DFT results

Calculations on one impact of a neutral 15 eV Ar atom on (2×1)-reconstructed silicon (100) surface with one fluorine atom bonded to each dimer atom (incident along the normal, aimed at a point 0.1 Å from the highest atom, which is F, on a line that passes 0.11 Å from F 1.5 Å above the top and 0.60 Å from Si at the top, slab at 0 K, depths below the host's highest atom, negative above it) with r2SCAN molecular dynamics (remark: the total energy wasn't well conserved; one trajectory, not a mean) yield an E_kin,slab(t = 111.6 fs) of 5.56 eV, an E_kin,slab(t = 153.6 fs) of 4.45 eV, an E_kin,slab(t = 237.6 fs) of 5.78 eV, an E_kin,slab(t = 279.6 fs) of 4.77 eV, an E_kin,slab(t = 321.6 fs) of 4.27 eV and an E_kin,slab(t = 399.6 fs) of 3.97 eV.
With HSE06 on r2SCAN geometries, we obtain for an In atom (bonded to 6 O at 2.09 to 2.32 Å) in a-InGaZnO₄ (cooling rate 3 K/ps) (non-defective cell, melt-quench realization 5) (remark: such values missed their lab check, which had only other elements; a learned potential made the glass) a C_Q(¹¹⁵In) of 153 MHz.
Calculations on layered hexagonal GaN doped with 33.3 cat% In, held flat (in-plane cell vectors of the wurtzite phase's (0001) plane scaled by -1% biaxial strain, one special quasi-random Ga₃₂In₁₆N₄₈ cell) with HSE06 on r2SCAN+rVV10 geometries (remark: not checked against measurements) yield an anion-aligned VBM shift from the wurtzite film of -0.26 eV and an E_CBM − E_CBM(wurtzite film), aligned at the anions of 0.08 eV.
Calculations on one HCl molecule in Si₂₈B₆P₄O₇₅ glass (a borophosphosilicate with Si, B and P in the atomic proportions 14:3:2) (in the limiting constriction of one cell, whose centre lies 1.49 Å from the nearest atom of the undistorted network, shortest contact 1.97 Å for H···O) with transition-state theory on r2SCAN+rVV10 (remark: not checked against measurements; the glass is a bond-switching model; for the intact gas, which may also react with the glass; the gas reacts beyond the saddle; uncertain by an order of magnitude or more; a real film may be far more permeable) yield a log10 permeability coefficient (mol m⁻¹ s⁻¹ Pa⁻¹) for that cell at 200 °C, dilute gas of -34.6, a log10 permeability coefficient (mol m⁻¹ s⁻¹ Pa⁻¹) for that cell at 400 °C, dilute gas of -28.8 and a log10 permeability coefficient (mol m⁻¹ s⁻¹ Pa⁻¹) for that cell at 900 °C, dilute gas of -22.9.
With transition-state theory on ωB97M-V//r2SCAN+rVV10, we obtain for the reaction [C4H9O3P]H* + Ru(EtCp)(dmpd) → [C4H9O3P]Ru(EtCp)* + Hdmpd (Ru(EtCp)(dmpd) = (2,4-dimethylpentadienyl)(ethylcyclopentadienyl)ruthenium) at a full inhibitor layer of butylphosphonic acid (bound by BuPO3H2 + OH* → PC4H10O3* + H2O; 3.4 per nm²) on amorphous SiO₂ surface bearing 4.1 OH groups per nm² (1.45 nm² surface unit cell, gas-phase pressure of 10 Pa) (remark: not checked against measurements; a higher saddle may lie on the way; an unconfirmed saddle; one patch of a glass that a learned potential made; the product can fall back, so it assumes a further step that takes 1 s; the separated products may be too high; the slab has a lower form; with estimated vibrations) a base-10 logarithm of the per-site net rate in s⁻¹ at 150 °C, assuming no competing reactions of -9.6, a base-10 logarithm of the per-site net rate in s⁻¹ at 250 °C, assuming no competing reactions of -8.2 and a base-10 logarithm of the per-site net rate in s⁻¹ at 350 °C, assuming no competing reactions of -7.1.
With r2SCAN+rVV10, we obtain for a free-standing (101) slab of polar orthorhombic (Pca21) HfO₂ with 8 cation layers (polar c axis, 1×2 supercell, 3 F⁻ adsorbed on the positive surface and as many O replaced by F on the negative surface per 73 Å² cell) (remark: not checked against measurements) a distance between cation planes 1 and 2, counting from the positively polarised side of 1.654 angstrom, a distance between cation planes 2 and 3, counting from the positively polarised side of 1.851 angstrom, a distance between cation planes 3 and 4, counting from the positively polarised side of 1.745 angstrom, a distance between cation planes 4 and 5, counting from the positively polarised side of 1.845 angstrom, a distance between cation planes 5 and 6, counting from the positively polarised side of 1.783 angstrom and a distance between cation planes 6 and 7, counting from the positively polarised side of 1.848 angstrom.
With r2SCAN on r2SCAN+rVV10 geometries, we obtain for an F atom (bonded to C, and to Ru of the surface; F-C 1.48 Å, F-surface Ru 2.24 Å) of intact adsorbed hexafluorobutadiene on bare Ru(0001) (coverage 0.99 per nm²) a ground-state Bader charge of F of -0.62 e, a Bader atomic charge q(F) in the core-hole final state, hole charge counted of 0.00 e and an extra electrons in the adsorbate's Bader volumes with the core hole relative to the ground state (overestimate of charge transfer) of 0.61.
Calculations on MoOI₂* dissociation to MoI₂* + O* at the (111) surface of molybdenum with harmonic transition-state theory on rev-vdW-DF2 (remark: this method missed its lab check on barriers; a bond is so stretched that an adsorbate may be little more than its pieces) yield a base-10 logarithm of the forward reaction rate constant in s⁻¹ at 200 °C of 5.7, a base-10 logarithm of the forward reaction rate constant in s⁻¹ at 300 °C of 7.0 and a base-10 logarithm of the forward reaction rate constant in s⁻¹ at 400 °C of 7.9.
Calculations on the gas-phase dissociation AlMe3(py) → AlMe3 + pyridine (py: pyridine) with PBE0-D3(BJ)//ωB97X-D3(BJ) (remark: not checked against measurements) yield a bond dissociation energy at 0 K of 1.10 eV.
With HSE06 hybrid DFT, we obtain for S at the O position in corundum (alumina) (net spin moment: 0 μB for charge +4, 1 μB for charge +3) (remark: it has rearranged away from the named sites; one charge is never the lowest (negative U); an unsure charge correction; the carrier changes its orbital on the way; such barriers missed their lab check, and real ones can be far lower) a Marcus barrier for electron capture in charge state +4 of 0.39 eV, a height of the crossing point above the initial-state minimum in the configuration coordinate diagram, hole capture at q = +3 of 0.08 eV and a non-radiative hole-capture barrier by Marcus theory, starting from charge state +3 of 0.13 eV.
With ωB97X-D3(BJ), we obtain for gaseous La(iPr-fmd)2⁺ (singlet, cation of: bis(N,N'-diisopropylformamidinato)lanthanum) a charge on the La atom from Hirshfeld population analysis (HPA) of 1.06 e and a Hirshfeld charge on each N,N'-diisopropylformamidinato ligand of -0.03 e.
Calculations on a substitutional Hf dopant in carbon (C) (space group Fd3̄m) (net spin moment: 1 μB for charge +1, 0 μB for charge 0) with DD-r2SCAN (remark: such values missed their lab check) yield a luminescence band width at 0 K for capture of an electron by the defect with charge +1 of 0.24 eV and a PL band width W(0 K) for hole capture by the 0 state of 0.24 eV.
With r2SCAN + SOC + Boltzmann transport, we obtain for Ti₂PbC MAX phase (remark: the same calculation in r2SCAN missed its lab check) a phonon-limited electrical resistivity along a at 673 K of 40.3 μΩ·cm, a ρ_c(673 K), phonon-limited of 222 μΩ·cm and an average electrical resistivity over crystal directions at 673 K, phonon scattering only of 55.5 μΩ·cm.
With PBEsol ΔSCF on r2SCAN+rVV10 geometries, we obtain for a surface N atom (bonded to 3 Si, and to Zn of the adsorbate; 1.7 Å below the adsorbate-free surface's top heavy atom) beside reacted ZnEt2 (split into C2H5Zn (on N and Si) and C2H5 (on Si)) on bare β-Si3N4(0001) (coverage 0.67 per nm²) (remark: its lab check passed, but had no case like this; the surface is metastable, as it has a lower form; other products may be lower) an E_B(N 1s) (adsorbate-free surface E_vac = 0, calibrated to one experimental line) of 402.95 eV and a ΔBE(N 1s) vs. the substrate peak of 0.14 eV.